r2SCAN run on monoclinic Ca3Pd2O6 (C2/c) finished: rigidity modulus = 50 GPa, elastic modulus = 132 GPa
r2SCAN run on monoclinic SrPbLa2Ga2O8 (P21) finished: rigidity modulus = 43 GPa, elastic modulus = 112 GPa
r2SCAN run on orthorhombic HoPdGa (Pnma) finished: rigidity modulus = 26 GPa, elastic modulus = 71 GPa
r2SCAN run on tetragonal PbCuOTe (P4/nmm) finished: rigidity modulus = 17 GPa, elastic modulus = 41 GPa